Simulation summary

otherwise H-terminated Si₀.₂₅Ge₀.₇₅(001)-(2×1), band of the rock of BH2 bonded to two Si (mixed with the twist of BH2 bonded to two Si; one mode per cell) at the reacting site after the step B2H6(g) → BH3* + BH3(g) (at the two atoms of one dimer (bare Si and bare Si)), 2.5 nm² cell by rev-vdW-DF2 (remark: not checked against measurements; the product may have lower forms) => out-of-plane IR intensity per cell 0.0 km/mol
Cl–Si(100)(2×1) with one Si–Cl bond per dimer atom, surface Cl atom (with no bond; accepting an H bond from O; 1.0 Å below the adsorbate-free surface's top heavy atom) beside reacted BuPO3H2 (bonded to the surface, from which Cl came loose), coverage 0.42 per nm² by r²SCAN+rVV10 (remark: other products may be lower) => accepted H-bond length (H···acceptor, O donor) 2.02 Å
HfAu3 in Pmmn, with the a axis shorter than b by r²SCAN + SOC (remark: not checked against measurements) => ballistic conductance per unit area across the (001) plane 0.341 ×10¹⁵ S/m², ballistic conductance per unit area across the (100) plane 0.464 ×10¹⁵ S/m², ballistic conductance per unit area across the (010) plane 0.650 ×10¹⁵ S/m², ballistic conductance per unit area across the (110) plane 0.526 ×10¹⁵ S/m², ballistic conductance per unit area across the (101) plane 0.436 ×10¹⁵ S/m², ballistic conductance per unit area across the (011) plane 0.514 ×10¹⁵ S/m²
AlN in the wurtzite structure with 25% Mg and 25% Zr cation substitution and sequential dopant filling of adjacent basal planes, stress-free, Al24Mg12Zr12N48 cell by r²SCAN+rVV10 => Q_Bader(Al), mean 2.48 e